1. Si4O5N2 (amorphous), one CH4 molecule, at one cell's bottleneck, in a ring of 9 Si, 2 N and 7 O atoms, centred 1.94 Å from the nearest atom of the undisturbed glass, closest contact H to N 2.05 Å, at the transition state: r2SCAN+rVV10 (remark: a learned potential made the glass) ω_harm of the guest (highest mode, fixed host) 3290 1/cm, 2nd highest guest harmonic frequency in the frozen-host approximation 3210 1/cm, guest harm. vib. freq. (3rd highest, glass fixed) 3190 1/cm, 4th highest harmonic frequency from the guest-only partial Hessian 3070 1/cm, 5th highest harmonic frequency from the guest-only partial Hessian 1600 1/cm, 6th highest harmonic frequency from the guest-only partial Hessian 1570 1/cm
2. SiO2 glass of ordinary density modelled by the bond-switching method, one Ne atom, at the transition state in the bottleneck of one simulation cell, within a ring of 7 Si and 7 O, centered 2.39 Å from the nearest atom of the unperturbed glass, shortest contact Ne···O 2.49 Å: r2SCAN+rVV10 (remark: the glass is a bond-switching model; the top is approximate, as no saddle converged) ω_harm of the guest (highest mode, fixed host) 220 1/cm, 2nd highest guest harmonic frequency in the frozen-host approximation 170 1/cm
3. amorphous ZrO2, one He atom, at one cell's bottleneck, in a ring of 4 Zr and 4 O atoms, centred 1.55 Å from the nearest atom of the undisturbed glass, closest contact He to O 2.03 Å, at the transition state: r2SCAN+rVV10 (remark: a learned potential made the glass; bonds of the glass change) ω_harm of the guest (highest mode, fixed host) 800 1/cm, 2nd highest guest harmonic frequency in the frozen-host approximation 380 1/cm
4. methylated silica glass (SiCOH) with three Si atoms for every two methyl groups (simulation cell Si27C18O45H54), one CH4 molecule, transition-state geometry, bottleneck of one simulation cell, centered 1.98 Å from the nearest atom of the unperturbed host, shortest guest–host contact 2.02 Å (H···H): r2SCAN+rVV10 (remark: the glass is a bond-switching model; one of the path's saddles is unconfirmed, so the barrier may be too low) 13th highest harmonic frequency from the guest-only partial Hessian 140 1/cm, 14th highest harmonic frequency from the guest-only partial Hessian 110 1/cm